Calculated properties

ZnGeN2 (R3m), (11-20) surface, 4.8 Å film by HSE06 hybrid DFT → CBM depth below vacuum 4.73 eV
Hg1 S3 Sn2 (I4/mmm), (100) surface, 3.9 Å thick film by GGA-PBEsol → CBM depth below vacuum 4.31 eV
keatite (SiO2) (P43212), F substituting for O (site 1 of 3), 1 in 24 by HSE06 hybrid DFT → substitution energy E_sub 2.73 eV
Co8 N1 (Fm-3m), (111) surface, 4.1 Å thick film by GGA-PBEsol (remark: doubtful) → DOS spin polarization near EF -26.45 %
Co2 Ga4 Mn1 (P4/mmm), Mn_Co^0 defect (8-fold site), cell size N_atoms = 28 by r2SCAN meta-GGA (remark: doubtful: the run may have ended in a false, metastable or unconverged electronic or spin state) → DOS spin polarization near EF -4.00 %, net spin magnetic moment per cell 4.113 μ_B
Mg4 S5 Te3 Zn4 (P3m1), As_Te defect (site 3 of 3), 1/9 substitution by GGA-PBEsol → calculated electronic gap between occupied and empty levels 0.000 eV
ScAuIn (P-6m2), (11-20) surface, 4.7 Å film by DFT-LDA (remark: doubtful: it includes the strain energy of another functional's geometry) → E_surf 1.39 J m-2
Co1 Na3 O2 (P42/mnm), Mg_Na defect (11-fold site), 1/24 substitution by WC → calculated width of the largest electronic gap close to EF 0.391 eV, calculated electronic gap between occupied and empty levels 0.000 eV
cubic Lu2Ge2O7, Ga_Ge defect, 1/8 substitution by rev-vdW-DF2 → calculated width of the largest electronic gap close to EF 3.462 eV, calculated electronic gap between occupied and empty levels 0.000 eV
Br4 Cl2 Cs2 Ru1 (I4/mmm) by GGA-PBEsol → DOS within ~0.4 eV of EF 0.465 states/eV per atom, DOS spin polarization near EF -86.20 %, maximum site-projected spin moment 1.298 μ_B
rock-salt TaC (Fm-3m), Bi substituting for Ta, 1 in 27 by HSE06 hybrid DFT → DOS within ~0.4 eV of EF 0.213 states/eV per atom
Al2 As5 Ga6 P3 (Pm) by DD-RSH-CAM → calculated width of the largest electronic gap close to EF 1.941 eV, calculated electronic gap between occupied and empty levels 1.941 eV
Mo2 Te8 V1 W1 (P-6m2), Nb_W defect, 1/4 substitution by B1WC (remark: doubtful: the moment doesn't fit the electron count, so bands are partly filled on this k-mesh) → calculated electronic gap between occupied and empty levels 0.000 eV, net spin magnetic moment per cell 4.5 μ_B, maximum site-projected spin moment 1.194 μ_B
Ni3 Zn4 (P63/m) by WC → DOS within ~0.4 eV of EF 0.574 states/eV per atom
SrMg6Al2 (P4/mmm), neutral Al vacancy, 72-atom cell by WC → DOS within ~0.4 eV of EF 0.449 states/eV per atom
Po3 Ra1 (P4/mbm), (100) surface, 4.1 Å thick film by r2SCAN meta-GGA → CBM depth below vacuum 3.66 eV